First-principles data

Formula  Symmetry  Method  Density of states within about 0.2 eV of the Fermi level [states/eV per atom]
tetragonal LaScRhSi₂  I4̄m2, No. 119  r2SCAN+SOC  0.484